Simulation summary

single interstitial Ni atom in a-Al₂O₃, defect charge 0, ensemble average over cells | r2SCAN meta-GGA (remark: a learned potential made the glass) | deformation energy of the glass at the diffusion transition state: 1.67 eV